DFT results

r2SCAN+rVV10 run on amorphous SiO2 with 4.1 OH per nm², band of the N-C stretch of CH2 bonded to C and N (mixed with the N-C stretch of CH3 bonded to N; skeletal bend at Hf bonded to two N and two O; 2 modes per cell) at the reacting site after the step O-H* + O-Hf(NEtMe)3* → (O)2Hf(NEtMe)2* + HNEtMe (earlier: Hf(NEtMe)4 binds at O-H and loses NEtMe as HNEtMe), 1.5 nm² cell (remark: one small patch, and a learned potential made the glass; the product may have lower forms) finished: average length of the bonds undergoing the stretching vibration = 1.457 Å, Cartesian IFC between the bonded atoms in the bond direction = 18.7 eV/Å², relative contribution of the named vibration to the band = 23 %
ωB97X-D3(BJ) run on gas-phase protolysis Rh(Me-amd)(CO)2 + HCOOH → Rh(HCOO)(CO)2 + HMe-amd, HMe-amd: N,N'-dimethylacetamidine, Me-amd: N,N'-dimethylacetamidinate finished: r(Rh–N) of the reacting bond in the first reactant = 2.07 Å, Mayer bond order in reactant 1 of the Rh–N bond involved in the reaction = 0.93, Rh Hirshfeld charge (first reactant) = 0.22 e, second reactant's reacting H–O bond length = 0.97 Å, BO_Mayer(H–O) of the reacting bond in reactant 2 = 0.95
HSE06-D3//r2SCAN+rVV10 run on EtSH adsorbed on β-Si3N4(0001) with 6.0 NH2 and 6.0 NH per nm², coverage 0.67 per nm², intact (remark: not checked against measurements) finished: binding energy to the surface (negative if bound) = -0.46 eV
r2SCAN+rVV10 run on amorphous SiO_x (x = 1.5) in a supercell of composition Si44O66, reaction Si-Si + H2O → Si-OH + H-Si of one molecule with one Si-Si bond, at one 2.41 Å bond picked for a low transition state, with the attacked Si bonded to 2 O and 2 Si, and the leaving Si to 4 Si at angles of 97°, 118° and 121° to the bond, with the molecule beside it, before it reacts (remark: the glass is a bond-switching model) finished: distance d between the Si at the site of attack and the leaving Si = 2.39 Å, r(Si_attacked–O_molecule) = 3.25 Å, O(molecule)–H(transferred) distance = 0.97 Å, r(leaving Si···transferred H) = 3.88 Å
rev-vdW-DF2//r2SCAN+rVV10 run on Si(100)-(2×1), with one Cl on each dimer atom, SnCl4 adsorbed, 1.18 nm² cell (remark: not checked against measurements) finished: adsorption energy of the intact molecule, negative when bound = -0.29 eV
r2SCAN run on cubic AlRh (space group Pm-3m), free-standing 4 nm thick (110) film, thickness 19 ML, temperature 300 K, current direction [001], resolved by atomic-sphere weights finished: fraction of the ballistic conductance carried by layer 1 from the top (Al/Rh) = 9.2 %, fraction of the ballistic conductance carried by layer 2 from the top (Al/Rh) = 5.8 %, fraction of the ballistic conductance carried by layer 3 from the top (Al/Rh) = 4.7 %, fraction of the ballistic conductance carried by layer 4 from the top (Al/Rh) = 4.4 %, fraction of the ballistic conductance carried by layer 5 from the top (Al/Rh) = 4.5 %, fraction of the ballistic conductance carried by layer 6 from the top (Al/Rh) = 4.6 %
rev-vdW-DF2//r2SCAN+rVV10 run on bare Cu(111) slab, reaction C5H4N* + H2 → pyridine + H* at a full inhibitor layer of pyridine (bound by pyridine → C5H4N* + ½ H2; 4.7 per nm²), in-plane cell area 1.48 nm² (remark: r2SCAN+rVV10 missed its lab check on layers' densities and losses) finished: transition-state energy referenced to the reactants at infinite separation = 0.84 eV, largest barrier from a minimum on the path itself = 0.68 eV, energy change of reaction from isolated reactants to adsorbed products = -0.66 eV, reaction energy from the separated reactants to the separated products = -0.15 eV, energy cost of desorbing the volatile by-product = 0.51 eV
ωB97M(2)//PBE0-D3(BJ) run on gas-phase reaction Ir(iPr-amd)(cod) → Ir(cod) + iPr-amd, cod: 1,5-cyclooctadiene, iPr-amd: N,N'-diisopropylacetamidinato (remark: not checked against measurements) finished: reaction enthalpy for bond cleavage at 298 K = 496.8 kJ mol⁻¹